First-principles data

| Crystal | Symmetry | Case | Method | Remark | Result |
|---|---|---|---|---|---|
| Cd4BeS5 | #82 | - | AMSET (on HSE06's bands) | - | mobility of electrons in the photodiode 190.2 cm²/(V s); mobility of holes in the photodiode 18.9 cm²/(V s) |
| Ca2Pb3O8 | #12 | - | AMSET (on r2SCAN's bands) | - | mobility of electrons in the photodiode 102.0 cm²/(V s); mobility of holes in the photodiode 2.4 cm²/(V s) |
| Sb2TeSe2 | R-3m | - | AMSET (on r2SCAN's bands) | - | mobility of electrons in the photodiode 295.9 cm²/(V s); mobility of holes in the photodiode 128.6 cm²/(V s) |
| Zr3SnO8 | P-43m | - | AMSET (on r2SCAN's bands) | - | mobility of electrons in the photodiode 6.5 cm²/(V s); mobility of holes in the photodiode 2.5 cm²/(V s) |
| Ca2SnO4 | #55 | wavelength: 203, thickness: 2000, diameter: 50, bias: 3, gap: HSE06, bands: semilocal, shift: 1.24 | AMSET (on r2SCAN's bands) | with an input set by hand | mobility of electrons in the photodiode 99.6 cm²/(V s); mobility of holes in the photodiode 3.7 cm²/(V s) |
| InGeSe | R-3m | wavelength: 850, thickness: 600, diameter: 5, bias: 1.2, gap: HSE06, bands: hse06, electron mobility: 270 | a device simulation on DFT inputs | with an input set by hand | mobility of electrons in the photodiode 270.0 cm²/(V s) |
| rhombohedral CdSnO3 | - | wavelength: 405, thickness: 400, diameter: 20, bias: 0.8, gap: HSE06, bands: semilocal, shift: 0.08 | AMSET (on r2SCAN's bands) | with an input set by hand | mobility of electrons in the photodiode 244.8 cm²/(V s); mobility of holes in the photodiode 4.8 cm²/(V s) |
| Na2CdGe2S6 | Cc | wavelength: 355, thickness: 2000, diameter: 80, bias: 5, gap: HSE06, bands: semilocal, hole mobility: 2 | AMSET (on r2SCAN's bands) | with an input set by hand | mobility of electrons in the photodiode 13.3 cm²/(V s) |
| Ge2WO5 | #14 | - | AMSET (on r2SCAN's bands) | - | mobility of electrons in the photodiode 1.9 cm²/(V s); mobility of holes in the photodiode 2.1 cm²/(V s) |
| Bi4Ge3O12 | I-43d | - | AMSET (on r2SCAN's bands) | - | mobility of electrons in the photodiode 10.8 cm²/(V s); mobility of holes in the photodiode 2.5 cm²/(V s) |
| brownmillerite-type Ca2Al2O5 | - | - | AMSET (on r2SCAN's bands) | - | mobility of electrons in the photodiode 69.5 cm²/(V s); mobility of holes in the photodiode 14.7 cm²/(V s) |
| Na6ZnO4 | P63mc | - | AMSET (on r2SCAN's bands) | - | mobility of electrons in the photodiode 64.1 cm²/(V s); mobility of holes in the photodiode 1.5 cm²/(V s) |